Calculated properties

compound, space group, case, method, result
A15 AuTi3, -, "iron at the titanium position, sublattice concentration 1/24", PBEsol, density of states within about 0.4 eV of the Fermi level 1.007 states/eV per atom; spin polarisation near the Fermi level -0.35 %; net spin moment of the cell 0.443 μB; largest spin moment on one atom 0.836 μB
Y8SbAs3Te4, R-3m, -, LDA, density of states within about 0.4 eV of the Fermi level 0.379 states/eV per atom
AgPd2Sc4(0001) slab, R-3m, film thickness 14.8 Å, r2SCAN, work function 2.73 eV
ZrHfO, P21/c, "niobium at the zirconium position, sublattice concentration 1/8", r2SCAN, density of states within about 0.4 eV of the Fermi level 0.344 states/eV per atom
keatite (SiO2), P43212, "Cr substituting for Si (site 1 of 2), 1 in 12", HSE06, lattice constant a 7.533 Å; lattice constant c 9.136 Å; mean distance from the doped site to its 4 nearest neighbours 1.744 Å; change in volume per atom 1.454 %
ordered In0.5Al0.5As0.5Sb0.5, P3m1, "magnesium at the indium position (next to 1 As and 3 Sb), sublattice concentration 1/8", r²SCAN+rVV10, substitution energy -0.27 eV
Zr3Ti2N5, Immm, "(010) surface, 8.9 Å film", LDA, work function 2.80 eV
CuAl2-type NiTa2, I4/mcm, "titanium at the nickel position, sublattice concentration 1/8", HSE06, substitution energy 1.84 eV